DFT-PBEsol predicts that TiCuZnIn (space group F-43m) (remark: without LO-TO splitting) has an ω_max(Γ) of 209 cm-1.

r2SCAN+rVV10 gives Bi2Sc2STe5 (space group R3m) an orientationally averaged effective hole mass (harmonic average) of 0.553 mₑ.

vdW-DF-cx gives CoPdNi2N (space group P4/mmm) (remark: not the ground state) a magnetic moment per atom of 0.00 μB per atom.

SCAN+rVV10 predicts that the scandium aluminum silver selenide Sc3Al2AgSe8 (space group R3m, #160) has an electron effective mass m* of 0.25 mₑ.